At the r2SCAN+D3(BJ) level, gold monocyanide [R3m] shows a CBM effective mass of 0.42 m_0. At the PBEsol level, Rh4Cu2In2BC [I4/mmm] shows a bulk elastic modulus of 203 GPa. According to PBEsol, Ge6SiC [P3m1] ((0001) biaxial strain, ε∥ = -3.6%, ε⊥ = 0) has an electronic DOS in a window of about ±0.2 eV centered on the Fermi energy of 0.096 states/eV per atom, a strain energy Es of 34.73 meV per atom and a direction-averaged in-plane stress σip (positive for tension) of -8.383 GPa. According to PBEsol, YScZr6Cu4 [I4mm] has a calculated band gap of 0.00 eV.